Computed values

SiGe(110)/Re$_{2}$P interface by r²SCAN → interfacial energy σ 1.23 J/m^2